DFT results

crystal, symmetry, theory, ΔEf [eV per atom]
Sb2InSn, No. 123, GGA-PBEsol, -0.02
Ni2AuIn, F-43m, MACE-MPA-0 (machine-learned potential), 0.03